Computed values

Calculations on Zr_{Ta} (site 1 of 2) in Ta₄NbVC₄ (space group C2/m) (25% Zr doping) with DFT (LDA) yield an electronic DOS in a window of about ±0.4 eV centered on the Fermi energy of 0.318 states/eV per atom. Experiment gives SnO (P4/nmm) a band gap of 0.7 eV (indirect, approximate). With HSE06@PBE, we obtain for SnO (space group Pmn21) a theoretical band gap E_g of 2.1 eV. With PET-OMAD-S (machine-learned potential), we obtain for L12 AuAg₃ (space group Pm3̄m) a formation energy from the elements of 0.0 eV per atom. With DFT-r2SCAN, we obtain for neutral V_{Fe} in MnFe₂Ni₅ (space group C222) (32-site supercell) an electronic DOS in a window of about ±0.4 eV centered on the Fermi energy of 0.668 states/eV per atom, a spin polarization around the Fermi energy of -55.50 %, a net spin magnetisation per cell of 48.83 Bohr magnetons and a largest single-site spin moment (m_max) of 3.497 Bohr magnetons. With DFT (LDA), we obtain for Cs₂PtC₂ (space group P3̄m1) (remark: doubtful: it includes the strain energy of another functional's geometry) a formation energy from the elements of 0.0 eV per atom. Calculations on the (100) facet of gold (space group I4/mmm) (5.1 Å thick) with RPBE yield an electronic DOS in a window of about ±0.2 eV centered on the Fermi energy of 0.281 states/eV per atom. Calculations on the (112̄0) facet of Cs₂GeCS (space group P6̄m2) (5.4 Å thick) with DFT-PBEsol (remark: doubtful: the cells may differ in a second way, such as a distortion that only some of them made, so their differences needn't come from the stated change) yield an E_vac − E_F of 3.7 eV. With PBE+D3(BJ), we obtain for Ga3Al3As2P4 (space group Cm) (remark: doubtful: it includes the strain energy of another functional's geometry) an enthalpy of mixing ΔH_mix from the P1 end members GaAlAs₂ and GaAlP₂ of 7.077 meV per atom. Calculations on As substituting for Se in SnGe2SeTe2 (space group P3m1) (1 in 4) with DFT-PBEsol yield a theoretical occupied-unoccupied gap of 0.000 eV. With PET-MAD-S 1.6 (machine-learned potential), we obtain for neutral V_{Hg} (site 8 of 8) in Hg₈S₃Se₃Te₂ (space group P3m1) (pure-element reservoirs, 48-atom supercell) an E_form of 1.7 eV. With PET-OMAD-S (machine-learned potential), we obtain for neutral V_{Te} (3-fold site) in a sheet of GeSb₂Se₂Te₂ (pure-element reservoirs, 28-atom supercell) an E_form of 1.1 eV. Calculations on Se_{I} in MoPI (space group P6₃mc) (25% Se doping) with DFT (LDA) yield an electronic DOS in a window of about ±0.4 eV centered on the Fermi energy of 0.354 states/eV per atom. In experiments on bulk MgSiN2 (Pna21), the band gap is 5.6 eV (X-ray emission and absorption). With r2SCAN+rVV10, we obtain for the (112̄0) facet of magnesium silicon nitride (space group R3̄m) (7.1 Å thick) a theoretical band gap E_g of 1.7 eV. With LAK, we obtain for neutral V_{Al} in rock-salt aluminum arsenide (space group Fm3̄m) (54-site supercell) an electronic DOS in a window of about ±0.4 eV centered on the Fermi energy of 0.365 states/eV per atom. Calculations on Cd₁₂Se₉TeS₂ (space group Cm) with DFT-PBEsol yield a formation energy from the elements of -0.6 eV per atom. Calculations on neutral V_{P} (5-fold site) in copper diphosphide (space group P2₁/c) (in the phosphorus-rich limit, using a cell of 24 atoms) with r2SCAN+D3(BJ) (remark: doubtful: it includes the strain energy of another functional's geometry) yield an E_form of 2.6 eV.